Computed values

According to transition-state theory on optB88-vdW//r2SCAN+rVV10 (no better than guessing on published processes), the initial uptake of RuO4 after the inhibitor hexafluoroacetylacetone (enol) (100 Pa; a full layer wherever it stays) on pristine Ru(0001) against a methylated amorphous SiO2 model of SiOCH bearing 2.8 Si-CH3 and 1.4 OH groups per nm² (precursor at 10 Pa) (remark: r2SCAN+rVV10 missed its lab check on sticking probabilities; first steps on ideal surfaces, not a film's selectivity; one patch of a glass that a learned potential made; the slab may have a lower form; this approach missed its lab check on selectivity; uptake on Ru(0001) is rough; uptake on SiOCH may be too low) has a log10[uptake rate on Ru(0001) / uptake rate on SiOCH] at 150 °C of 5.0, a log10[uptake rate on Ru(0001) / uptake rate on SiOCH] at 250 °C of 4.2 and a log10[uptake rate on Ru(0001) / uptake rate on SiOCH] at 350 °C of 3.6.